DFT results

Compound  Symmetry  Theory  Result
SmBS3  Pna21  r²SCAN  Sm RMS displacement per axis at 0 K 0.038 Å; B RMS displacement per axis at 0 K 0.061 Å; S RMS displacement per axis at 0 K 0.054 Å
SnGeTe2  R3m  r²SCAN+rVV10  Sn RMS displacement per axis at 0 K 0.045 Å; Ge RMS displacement per axis at 0 K 0.050 Å; Te RMS displacement per axis at 0 K 0.043 Å
wurtzite gallium antimonide  P63mc  r²SCAN+rVV10  Ga RMS displacement per axis at 0 K 0.045 Å; Sb RMS displacement per axis at 0 K 0.039 Å
sodium ozonide (NaO3)  Imm2  r²SCAN  Na RMS displacement per axis at 0 K 0.071 Å; O RMS displacement per axis at 0 K 0.076 Å
AgAlSiS4  I-4  r²SCAN  Ag RMS displacement per axis at 0 K 0.052 Å; Al RMS displacement per axis at 0 K 0.052 Å; Si RMS displacement per axis at 0 K 0.049 Å; S RMS displacement per axis at 0 K 0.054 Å
Mn2CoSb  Imm2  r²SCAN  Mn RMS displacement per axis at 0 K 0.046 Å; Co RMS displacement per axis at 0 K 0.054 Å; Sb RMS displacement per axis at 0 K 0.036 Å
FeNbF6  P-1  r²SCAN+U  Fe RMS displacement per axis at 0 K 0.046 Å; Nb RMS displacement per axis at 0 K 0.038 Å; F RMS displacement per axis at 0 K 0.071 Å
Ag2CdSiTe3S  Cm  r²SCAN+rVV10  Ag RMS displacement per axis at 0 K 0.056 Å; Cd RMS displacement per axis at 0 K 0.050 Å; Si RMS displacement per axis at 0 K 0.051 Å; Te RMS displacement per axis at 0 K 0.043 Å; S RMS displacement per axis at 0 K 0.055 Å